Simulation summary

Within r²SCAN+D3(BJ), Cu2HgSiSTeSe2 [Cm] (remark: doubtful: it includes the strain energy of another functional's geometry) is found to have an enthalpy of mixing ΔH_mix from the Cm end members Cu2HgSiSSe3 and Cu2HgSiSTe3 of 5.138 meV atom⁻¹.